Y$_2$O$_2$BrI [P4mm, tetragonal] by DFT-LDA (remark: doubtful) → hole conductivity effective mass (directional harmonic mean) 0.674 m_0
SrInSnH [P3m1] by r²SCAN → hole conductivity effective mass (directional harmonic mean) 0.093 m_0
VRb$_2$Cl$_3$F [Immm, orthorhombic] by HSE (remark: not the ground state) → calculated energy band gap 3.23 eV
SnSe$_2$O$_6$ [P2$_1$/c, monoclinic], +2.4% biaxial strain in the (100) plane by SevenNet-l3i5 (machine-learned potential) → lowest optical-branch frequency at the BZ center (negative for an imaginary mode) 25.55 cm-1
WO3 [Pm-3m], +3.6% biaxial strain in the (111) plane by GGA-PBEsol (remark: without LO-TO splitting) → highest Γ-point phonon frequency 573 cm-1
Au$_2$ZrHf [P4mm, tetragonal] by HSE → bulk modulus K 144 GPa
NaGeP [P6$_3$mc, hexagonal] by GGA-PBEsol → lowest optical-branch frequency at the BZ center (negative for an imaginary mode) 43.27 cm-1, ⟨ε$_∞$⟩ 10.73, average κ$_L$ at 300 K 5.290 W/mK, κ$_L$ perpendicular to c at 300 K 6.893 W/mK, c-axis lattice thermal conductivity at 300 K 2.085 W/mK, Tr(κ$_L$)/3 at 300 K with zero isotopic mass variance 5.560 W/mK
Pt$_3$LaP [P4mm, tetragonal] by PET-MAD-S 1.6 (machine-learned potential) → lowest optical-branch frequency at the BZ center (negative for an imaginary mode) 72.66 cm-1